First-principles data

Calculations on the reaction [C5H7O2]* + Hf(OtBu)4 → OtBu* + [C5H7O2]Hf(OtBu)3* (Hf(OtBu)4 = tetrakis(tert-butoxo)hafnium) at a full inhibitor layer of acetylacetone (enol) (bound by Hacac + OH* → C5H7O2* + H2O; 3.3 per nm²) on amorphous HfO2 surface with an OH density of 6.7 nm⁻² (10 Pa gas pressure, 1.19 nm² cell) with transition-state theory on rev-vdW-DF2//r2SCAN+rVV10 (remark: not checked against measurements; a higher saddle may lie on the way; a product has no bond to the surface, and might desorb; an unconfirmed saddle; one patch of a glass that a learned potential made; with estimated vibrations) yield a log10(k_rev/s⁻¹) at 250 °C of -20.9.
Calculations on the reaction MoO2Cl2 → MoO2Cl* + Cl* at a full inhibitor layer of 3-hexyne (bound by hexyne → C6H9* + ½ H2; 2.7 per nm²), less one molecule per cell, on bare Cu(111) (1.48 nm² cell, gas at 10 Pa) with transition-state theory on rev-vdW-DF2//r2SCAN+rVV10 (remark: not checked against measurements; from a constrained structure, not a true saddle; the inhibitors move aside, over an unknown barrier; with estimated vibrations) yield a log10(k_rev/s⁻¹) at 400 °C of 10.9 and a log10 of the one-way (forward) rate per site in s⁻¹ at 400 °C, with no reverse reaction of 4.2.
With transition-state theory on optB88-vdW//r2SCAN+rVV10, we obtain for the reaction O-H* + Zr(NMe2)4 → O-Zr(NMe2)3* + HNMe2 (Zr(NMe2)4 = tetrakis(dimethylamido)zirconium) at a full inhibitor layer of acetic acid (bound by AcOH + OH* → C2H3O2* + H2O; 3.4 per nm²), less one molecule per cell, on amorphous SiO2 surface with an OH density of 4.1 nm⁻² (10 Pa gas pressure, 1.45 nm² cell) (remark: not checked against measurements; from a constrained structure, not a true saddle; one patch of a glass that a learned potential made; the slab has a lower form; with estimated vibrations) a log10(k_rev/s⁻¹) at 250 °C of -0.1 and a log10 of the reactive uptake coefficient at 250 °C of 0.0.
Calculations on the reaction [C4H9S]* + TaCl5 → Cl* + [C4H9S]TaCl4* at a full inhibitor layer of butanethiol (bound by BuSH → C4H9S* + ½ H2; 5.9 per nm²), less one molecule per cell, on Mo (110), bare (10 Pa gas pressure, 1.54 nm² cell) with transition-state theory on r2SCAN+rVV10 (remark: not checked against measurements; from a constrained structure, not a true saddle; other bonds change too; the top may be a constrained point on the way into the layer; with estimated vibrations) yield a log10(k_rev/s⁻¹) at 400 °C of -4.7.
With transition-state theory on rev-vdW-DF2//r2SCAN+rVV10, we obtain for the reaction Ru(EtCp)(dmpd) → C14H19Ru* + H* (by C-H scission; Ru(EtCp)(dmpd) = (2,4-dimethylpentadienyl)(ethylcyclopentadienyl)ruthenium) at a full inhibitor layer of trimethoxy(propyl)silane (bound by Si(nPr)(OMe)3 → SiC6H15O3* + ½ H2; 1.9 per nm²) on bare Ru(0001) (1.57 nm² cell, gas at 10 Pa) (remark: not checked against measurements; a product has no bond to the surface, and might desorb; an unconfirmed saddle; with estimated vibrations) a log10(k_rev/s⁻¹) at 250 °C of 7.5.
Calculations on the reaction [C6H6N]* + MoCl5 → Cl* + [C6H6N]MoCl4 at a full inhibitor layer of aniline (bound by aniline + OH* → C6H6N* + H2O; 2.7 per nm²) on amorphous TiO2 surface with an OH density of 4.1 nm⁻² (10 Pa gas pressure, 1.46 nm² cell) with transition-state theory on r2SCAN+rVV10 (remark: not checked against measurements; from a constrained structure, not a true saddle; in the adsorbed product the ligand only bridges to the surface; one patch of a glass that a learned potential made; the products lie above the transition state; with estimated vibrations) yield a log10(k_rev/s⁻¹) at 400 °C of 11.7.
Calculations on the reaction WF6 → WF5* + F* at a full inhibitor layer of bis(dimethylamino)dimethylsilane (bound by SiMe2(NMe2)2 + H* → SiC4H12N* + C2H7N; 1.8 per nm²) on amorphous Al2O3 surface with an OH density of 7.2 nm⁻² (10 Pa gas pressure, 1.11 nm² cell) with transition-state theory on HSE06-D3(BJ)//r2SCAN+rVV10 (remark: not checked against measurements; a product has no bond to the surface, and might desorb; a surface atom is drawn up, over an unknown barrier; from a constrained structure, not a true saddle; one patch of a glass that a learned potential made; other bonds change too; the slab has a lower form; the top may be a constrained point on the way into the layer; with estimated vibrations) yield a log10(k_rev/s⁻¹) at 400 °C of -3.3.
Calculations on the reaction [C4H10O3P]H* + Hf(MeCp)2Me(OMe) → [C4H10O3P]Hf(MeCp)2(OMe)* + CH4 (Hf(MeCp)2Me(OMe) = methoxo(methyl)bis(methylcyclopentadienyl)hafnium) at a full inhibitor layer of butylphosphonic acid (bound by BuPO3H2 → PC4H10O3* + ½ H2; 5.4 per nm²), less one molecule per cell, on bare W(110) (1.48 nm² cell, gas at 10 Pa) with transition-state theory on rev-vdW-DF2//r2SCAN+rVV10 (remark: not checked against measurements; a spectator ligand has slipped on or left its metal; the reference layer relaxed to a lower form; with estimated vibrations) yield a log10(k_rev/s⁻¹) at 250 °C of 10.0.
With transition-state theory on optB88-vdW//r2SCAN+rVV10, we obtain for the reaction O-H* + HfI4 → O-HfI3* + HI on β-Si3N4(0001) with 6.0 OH/nm² and 6.0 NH/nm² (10 Pa gas pressure, 1.50 nm² cell) (remark: r2SCAN+rVV10 missed its lab check on sticking probabilities; a lower path may exist; the slab has a lower form) a log10(k_rev/s⁻¹) at 250 °C of 3.1 and a log10 of the reactive uptake coefficient at 250 °C of -4.4.
Calculations on the reaction nPrCOOH → C4H7O2* + H* (by O-H scission, with the H going to the surface's N; nPrCOOH = butanoic acid) on TiN(100) (clean surface) (10 Pa gas pressure, 1.16 nm² cell) with transition-state theory on optB88-vdW//r2SCAN+rVV10 (remark: r2SCAN+rVV10 missed its lab check on sticking probabilities; the saddle may be that of another motion) yield a log10(k_rev/s⁻¹) at 250 °C of 8.5 and a log10 of the one-way (forward) rate per site in s⁻¹ at 250 °C, with no reverse reaction of 4.4.
Calculations on the reaction RuO4 → Ru* + O* + O* + O* + O* (in which further bonds part too) on clean C54-TiSi2(001) (10 Pa gas pressure, 1.57 nm² cell) with transition-state theory on optB88-vdW//r2SCAN+rVV10 (remark: r2SCAN+rVV10 missed its lab check on sticking probabilities; a higher saddle may lie on the way; a lower path may exist; other bonds change too; the slab has a lower form) yield a log10(k_rev/s⁻¹) at 250 °C of -3.6 and a log10 of the reactive uptake coefficient at 250 °C of 0.0.